Calculated properties

Formula & Symmetry & Case & Functional & Remark & Result \\
\hline
monoclinic ZrO$_2$ & P2$_1$/c, no. 14 & $\mathrm{N_{O}}$–$\mathrm{Al_{Zr}}$ pair, charge -1, spin 1/2, on the O site with 3 Zr at a mean 2.09 Å, about C1 symmetry, nucleus: Zr with 6 O at 2.05 to 2.31 Å and 1 N at 2.22 Å, 2.22 Å from the atom with the most spin & PBEsol on HSE06 geometries & this charge is never the stable one; the isotropic part lacks core polarization & ⁹¹Zr dipolar hyperfine term T (A∥ = a$_{iso}$ + 2T) -0.53 MHz \\
m-HfO$_2$ & - & $\mathrm{La_{Hf}}$–$\mathrm{Al_{Hf}}$ pair, charge -2, atom: Al with 6 O at 1.83 to 2.15 Å, part of the defect & HSE06 ΔSCF on r2SCAN geometries & such values missed their lab check, which had only other elements & Al 2p core-level shift with respect to Al_Hf in the -1 charge state -0.49 eV \\